Computed values

| formula | space group | case | theory | result |
|---|---|---|---|---|
| SnZrS₄ | - | freestanding sheet | HSE06 hybrid DFT | electron affinity 6.05 eV |
| orthorhombic La₂CdSi | Amm2 | - | MACE-MPA-0 (machine-learned potential) | formation energy -0.47 eV per atom |
| Ti2CrN3 | Immm | (010) surface, 8.3 Å film | r2SCAN meta-GGA | density of states within about 0.2 eV of the Fermi level 0.267 states/eV per atom; spin polarisation near the Fermi level -44.85 %; largest spin moment on one atom 2.787 μB |
| tetragonal NbP (niobium phosphide) | I4₁md | (110) face, film thickness 5.9 Å | MS2 | work function 3.81 eV |